- Ni in place of Si at the (131) twin boundary in C54-phase TiSi2, 1.37 solute atoms per nm², with a the shortest axis and c the longest: DFT-r2SCAN minimum Ni-Si distance 2.32 angstrom, minimum Ni-Ti distance 2.52 angstrom, nickel solute charge by Bader partitioning -0.68 e, dilation normal to the GB plane relative to the clean GB -0.04 angstrom